Computed values

Formula & System & Theory & Remark & Surface binding energy of the solute relative to a substitutional site in bulk Cu, negative for binding, at the most stable site on either fracture surface [eV] \\
\hline
Ti-doped Cu Σ5 (210)[001] symmetric tilt grain boundary (fcc) & 1 solute atom per 0.86 nm² & r2SCAN meta-GGA & not checked against measurements & -0.31 \\